Simulation summary

Cd$_3$MgTe$_4$ (I$\bar{4}$2m), neutral Va$_{\mathrm{Mg}}$, 40-atom simulation cell by DFT (r2SCAN) -> mean outward displacement of first-shell atoms from the defect site -0.215 angstrom, maximum displacement of a host atom from its unrelaxed position 0.215 angstrom